Computed values

Task: estimate the DFT (r2SCAN) result for Mg3Lu4Co2 (P2/m).
Answer: mean nearest-neighbour (NN) distance of lutetium for a coordination number of 2 2.679 Å